Computed values

DFT-r2SCAN run on Rb2AgBr3Cl (space group Amm2), Se substituting for Cl, 25% Se finished: density of states within about 0.4 eV of the Fermi level = 0.400 states/eV per atom